{"formula": "In2Te3", "sg": "Imm2", "experimental value": "In2Te3 (sphalerite, high-temperature, F-43m): band gap = 1.0 eV (298 K, approximate)", "xc": "PBEsol+D3", "theoretical band gap [eV]": 0.00}